Calculated properties

(110) tetragonal ordered LaP₀.₅As₀.₅ surface in P4/mmm, 12.1 Å thick film
functional: HSE06 hybrid DFT
remark: doubtful: this k-mesh is coarse for a metal
CBM depth below vacuum: 3.8 eV

Zr₃S₂Se₄, neutral point defect S(Se) (site 2 of 2) in a sheet, 27-atom simulation cell
functional: r²SCAN+rVV10
CBM depth below vacuum: 5.2 eV

monoclinic CoTeBr in C2/m, freestanding sheet, 3-layer-thick film
functional: rVV10
CBM depth below vacuum: 4.7 eV

CaPS₃, neutral point defect V(Ca) in a sheet, 40-atom simulation cell
functional: r2SCAN meta-GGA
remark: doubtful
CBM depth below vacuum: 7.0 eV